First-principles data

formula  space group  functional  remark  highest phonon wavenumber at q = 0 (without LO–TO splitting) [cm^-1]
K2Li2TiSe4  C222  DFT-PBEsol  without LO-TO splitting  448